{"formula": "bare noncrystalline HfO₂", "case": "reaction aniline → NHPh* + H* (by N-H scission), 1.19 nm² supercell, gas pressure 10 Pa", "xc": "transition-state theory on r2SCAN+rVV10", "remark": "this method missed its lab check on sticking probabilities; one patch of a glass that a learned potential made", "Arrhenius parameter E_a for the rate constant from the adsorbed state at 250 °C [eV]": 0.42, "lg(A/s⁻¹) for the forward reaction of the adsorbed reactant, T = 250 °C": 13.1, "log10 of the first-order rate constant for reaction of the adsorbed species, in s⁻¹, at 250 °C": 9.0, "common logarithm of the rate coefficient for the reverse process (per second) at 250 °C": 9.0, "log10 of the gross forward rate per site in s⁻¹ at 250 °C, not corrected for the reverse reaction": 4.4}
{"formula": "clean (111) facet of Cu", "case": "reaction [C4H4N]* + HfCl4 → Cl* + [C4H4N]HfCl3* at a full inhibitor layer of pyrrole (bound by pyrrole → C4H4N* + ½ H2; 4.0 per nm²), 1.48 nm² supercell, gas pressure 10 Pa", "xc": "transition-state theory on r2SCAN+rVV10", "remark": "not checked against measurements; an unconfirmed saddle; with estimated vibrations", "Arrhenius parameter E_a for the rate constant from the adsorbed state at 250 °C [eV]": 0.28, "lg(A/s⁻¹) for the forward reaction of the adsorbed reactant, T = 250 °C": 13.1, "log10 of the first-order rate constant for reaction of the adsorbed species, in s⁻¹, at 250 °C": 10.4, "common logarithm of the rate coefficient for the reverse process (per second) at 250 °C": -1.2, "log10 of the reaction probability at 250 °C": 0.0}
{"formula": "chlorine-passivated Si₀.₅Ge₀.₅(100)-(2×1) surface with a single Cl on every dimer atom", "case": "reaction Cl* + SiH3Me → H* + SiH2MeCl (SiH3Me = methylsilane), 1.22 nm² supercell, gas pressure 10 Pa", "xc": "transition-state theory on ωB97M-V//r2SCAN+rVV10", "remark": "r2SCAN+rVV10 missed its lab check on sticking probabilities; one random arrangement of the alloy", "Arrhenius parameter E_a for the rate constant from the adsorbed state at 250 °C [eV]": 1.20, "log10 of the first-order rate constant for reaction of the adsorbed species, in s⁻¹, at 250 °C": -0.5, "common logarithm of the rate coefficient for the reverse process (per second) at 250 °C": -2.4, "log10 of the reaction probability at 250 °C": -13.9}
{"formula": "pristine Si(100) with tilted dimers in a p(2×2) arrangement", "case": "reaction AsH3 → AsH2* + H*, 1.18 nm² supercell, gas pressure 10 Pa", "xc": "transition-state theory on r2SCAN+rVV10", "remark": "this method missed its lab check on sticking probabilities; a lower path may exist", "Arrhenius parameter E_a for the rate constant from the adsorbed state at 250 °C [eV]": 0.17, "lg(A/s⁻¹) for the forward reaction of the adsorbed reactant, T = 250 °C": 12.4, "log10 of the first-order rate constant for reaction of the adsorbed species, in s⁻¹, at 250 °C": 10.8, "common logarithm of the rate coefficient for the reverse process (per second) at 250 °C": -2.5, "log10 of the reaction probability at 250 °C": 0.0}
{"formula": "OH/NH-covered β-Si₃N₄(0001), with 6.0 OH nm⁻² and 6.0 NH nm⁻²", "case": "reaction O-H* + Ru(acac)2(CO)2 → O-Ru(acac)(CO)2* + Hacac (Ru(acac)2(CO)2 = bis(acetylacetonato)dicarbonylruthenium), 1.50 nm² supercell, gas pressure 10 Pa", "xc": "transition-state theory on optB88-vdW//r2SCAN+rVV10", "remark": "r2SCAN+rVV10 missed its lab check on sticking probabilities; the saddle may be that of another motion; the slab has a lower form", "Arrhenius parameter E_a for the rate constant from the adsorbed state at 250 °C [eV]": 1.10, "log10 of the first-order rate constant for reaction of the adsorbed species, in s⁻¹, at 250 °C": 2.6, "common logarithm of the rate coefficient for the reverse process (per second) at 250 °C": 9.8, "log10 of the reaction probability at 250 °C": -7.8}
{"formula": "a-SiO₂ slab with 4.1 surface OH per nm²", "case": "reaction O-H* + Ir(acac)3 → O-Ir(acac)2* + Hacac (Ir(acac)3 = tris(acetylacetonato)iridium) at a full inhibitor layer of (dimethylamino)trimethylsilane (bound by SiMe3(NMe2) + H* → SiC3H9* + C2H7N; 2.8 per nm²), 1.45 nm² supercell, gas pressure 10 Pa", "xc": "transition-state theory on HSE06-D3(BJ)//r2SCAN+rVV10", "remark": "not checked against measurements; crowded by its periodic images; from a constrained structure, not a true saddle; one patch of a glass that a learned potential made; the slab has a lower form; with estimated vibrations", "Arrhenius parameter E_a for the rate constant from the adsorbed state at 250 °C [eV]": 4.97, "log10 of the first-order rate constant for reaction of the adsorbed species, in s⁻¹, at 250 °C": -37.4}
{"formula": "clean (110) facet of W", "case": "reaction Hf(OtBu)4 → C16H35HfO4* + H* (by C-H scission; Hf(OtBu)4 = tetrakis(tert-butoxo)hafnium) at a full inhibitor layer of bis(dimethylamino)dimethylsilane (bound by SiMe2(NMe2)2 → SiC4H12N* + C2H6N*; 1.3 per nm²), 1.48 nm² supercell, gas pressure 10 Pa", "xc": "transition-state theory on optB88-vdW//r2SCAN+rVV10", "remark": "not checked against measurements; the inhibitors move aside, over an unknown barrier; with estimated vibrations", "Arrhenius parameter E_a for the rate constant from the adsorbed state at 250 °C [eV]": 1.45, "log10 of the first-order rate constant for reaction of the adsorbed species, in s⁻¹, at 250 °C": -4.3, "common logarithm of the rate coefficient for the reverse process (per second) at 250 °C": 7.0, "log10 of the reaction probability at 250 °C": -14.9}
{"formula": "a-TiO₂ slab with 4.1 surface OH per nm²", "case": "reaction O-H* + Hf(NMe2)4 → O-Hf(NMe2)3* + HNMe2 (Hf(NMe2)4 = tetrakis(dimethylamido)hafnium) at a full inhibitor layer of aniline (bound by aniline + OH* → C6H6N* + H2O; 2.7 per nm²), less one molecule per cell,, 1.46 nm² supercell, gas pressure 10 Pa", "xc": "transition-state theory on optB88-vdW//r2SCAN+rVV10", "remark": "not checked against measurements; from a constrained structure, not a true saddle; one patch of a glass that a learned potential made; with estimated vibrations", "Arrhenius parameter E_a for the rate constant from the adsorbed state at 250 °C [eV]": 0.68, "log10 of the first-order rate constant for reaction of the adsorbed species, in s⁻¹, at 250 °C": 6.6, "common logarithm of the rate coefficient for the reverse process (per second) at 250 °C": -0.6, "log10 of the reaction probability at 250 °C": 0.0}
{"formula": "clean (0001) facet of Ru", "case": "reaction HfCl4 → HfCl3* + Cl* at a full inhibitor layer of pivalic acid (bound by tBuCOOH → C5H9O2* + ½ H2; 3.8 per nm²), 1.57 nm² supercell, gas pressure 10 Pa", "xc": "transition-state theory on r2SCAN+rVV10", "remark": "not checked against measurements; from a constrained structure, not a true saddle; the top may be a constrained point on the way into the layer; with estimated vibrations", "Arrhenius parameter E_a for the rate constant from the adsorbed state at 250 °C [eV]": 0.28, "lg(A/s⁻¹) for the forward reaction of the adsorbed reactant, T = 250 °C": 12.1, "log10 of the first-order rate constant for reaction of the adsorbed species, in s⁻¹, at 250 °C": 9.4, "common logarithm of the rate coefficient for the reverse process (per second) at 250 °C": -2.1, "log10 of the reaction probability at 250 °C": -2.6}
{"formula": "clean (110) facet of Mo", "case": "reaction Et2S → C4H9S* + H* (by C-H scission; Et2S = diethyl sulfide), 1.12 nm² supercell, gas pressure 10 Pa", "xc": "transition-state theory on r2SCAN+rVV10", "remark": "this method missed its lab check on sticking probabilities", "Arrhenius parameter E_a for the rate constant from the adsorbed state at 250 °C [eV]": 0.47, "lg(A/s⁻¹) for the forward reaction of the adsorbed reactant, T = 250 °C": 12.9, "log10 of the first-order rate constant for reaction of the adsorbed species, in s⁻¹, at 250 °C": 8.3, "common logarithm of the rate coefficient for the reverse process (per second) at 250 °C": 2.7, "log10 of the reaction probability at 250 °C": 0.0}
{"formula": "bare TiN(100)", "case": "reaction Ru(EtCp)2 → C14H17Ru* + H* (by C-H scission, on the surface's metal atoms; Ru(EtCp)2 = bis(ethylcyclopentadienyl)ruthenium) at a full inhibitor layer of hexanethiol (bound by HexSH → C6H13S* + ½ H2; 5.6 per nm²), 1.78 nm² cell, gas at 10 Pa", "xc": "transition-state theory on rev-vdW-DF2//r2SCAN+rVV10", "remark": "not checked against measurements; from a constrained structure, not a true saddle; its electronic state is in doubt; with estimated vibrations", "Arrhenius parameter E_a for the rate constant from the adsorbed state at 250 °C [eV]": 7.05, "log10 of the first-order rate constant for reaction of the adsorbed species, in s⁻¹, at 250 °C": -54.4}
{"formula": "amorphous WO3 with 4.1 OH per nm² (a model of tungsten's native oxide)", "case": "reaction O-H* + Ru(tmm)(CO)3 → O-Ru(CO)3(tmm·H)* (Ru(tmm)(CO)3 = tricarbonyl(trimethylenemethane)ruthenium) at a full inhibitor layer of trimethoxy(propyl)silane (bound by Si(nPr)(OMe)3 + H* → SiC5H13O2* + CH4O; 2.0 per nm²), 1.46 nm² cell, gas at 10 Pa", "xc": "transition-state theory on HSE06-D3(BJ)//r2SCAN+rVV10", "remark": "not checked against measurements; a structure isn't fully relaxed; an upper limit; from a constrained structure, not a true saddle; one patch of a glass that a learned potential made; other bonds change too; the true top may be higher; with estimated vibrations", "Arrhenius parameter E_a for the rate constant from the adsorbed state at 250 °C [eV]": 1.24, "log10 of the first-order rate constant for reaction of the adsorbed species, in s⁻¹, at 250 °C": 1.1, "log10 of the reaction probability at 250 °C": -11.9}